When the (100) surface of MgZnS2 in Pmn21 (11.7 Å film) is calculated with HSE03 (remark: doubtful: it includes the strain energy of another functional's geometry), the surface energy is 0.48 J m⁻².